Simulation summary

Q: What does r2SCAN give for silica (P3_121) (α-quartz structure, in compression along [0001], other stresses relaxed)?
A: The length of the most stretched Si–O bond at 0% compressive strain is 1.613 angstrom, the length of the most stretched Si–O bond at 0.8% compressive strain is 1.612 angstrom, the length of the most stretched Si–O bond at 2% compressive strain is 1.612 angstrom, the length of the most stretched Si–O bond at 4% compressive strain is 1.611 angstrom, the length of the most stretched Si–O bond at 6% compressive strain is 1.610 angstrom and the length of the most stretched Si–O bond at 8% compressive strain is 1.609 angstrom.